compound, space group, theory, remark, energy relative to the composition-weighted average of Sr2CaSbBr3 and Sr2CaSbCl3 in their P4/mmm forms [meV atom⁻¹]
Sr2CaSbBr2Cl, P4/mmm, PET-OMAD-S (machine-learned potential), doubtful: the cell and its end members may not have kept one structure, 1.482